Calculated properties

DFT-HSE06 gives a C interstitial defect (C$_{\mathrm{i}}$) in m-hafnium oxide (charge +1, spin 1/2, about C1 symmetry, nucleus: Hf with 7 O at 2.05 to 2.34 Å and 1 C at 2.32 Å, 2.32 Å from the atom with the most spin) (remark: the isotropic part lacks core polarization) a smallest-magnitude principal value of the ¹⁷⁷Hf hyperfine tensor of -17.1 MHz, an intermediate-magnitude principal value of the ¹⁷⁷Hf hyperfine tensor of -17.8 MHz and a principal component of A(¹⁷⁷Hf) with the largest absolute value of -19.6 MHz.